Calculated properties

Q: What does ωB97X-D3(BJ) give for the abstraction reaction SiHCl₃ + CF₃ → SiCl₃ + CHF₃ in the gas phase?
A: The reaction entropy ΔS_r (298 K, 1 bar) is 0.7 J/(mol K) and the ΔZPVE from reactants to products is 10.4 kJ mol⁻¹.

Q: What does r2SCAN meta-GGA give for titanium on a boron site at a coherent twin boundary (CTB) on (111) in boron nitride (F4̄3m) (rotational twin, defect charge q = +1)?
A: The Bader charge of Ti at the site nearest the fault plane is 1.99 e, the distance between titanium and its closest atom, for Ti on the site nearest the fault plane is 1.802 Å, the net atomic charge of Ti from Bader analysis, far from the fault is 1.98 e and the shortest bond length of Ti in the bulk-like region away from the fault is 1.808 Å.

Task: estimate the HSE06 hybrid DFT result for a N3≡Ga• dangling bond near the SiO₂/GaN polar-face interfaces (0.7 Å into the GaN from interface 1, the Ga face, (0001), of GaN against SiO2, total charge 0, reaction: among the atoms of Ga• + HCl, a step that breaks O-H and forms Ga-Cl) (remark: one path at one site in one model; a more direct path may be much lower; an end point may not be fully relaxed; the end is hardly a minimum; the products have a lower arrangement; not checked against measurements).
Answer: reverse barrier 0.01 eV

Task: estimate the r2SCAN meta-GGA result for an H atom (neighbours Zn at 1.58 Å (which has 4 O); nearest O at 2.56 and 2.56 Å) at interstitial H (charge -1; as H on metal; nearest metals Zn at 1.6 Å, Ga at 2.2 Å, Zn at 2.7 Å, Ga at 2.9 Å and In at 3.0 Å) in amorphous oxide with a metal composition of In:Ga:Zn = 1:3:2 (remark: such values missed their lab check, which had only other elements; a learned potential made the glass; usually not the lowest form at this charge).
Answer: quadrupolar coupling C_Q(²H) 0.069 MHz and quadrupolar asymmetry parameter η_Q 0.07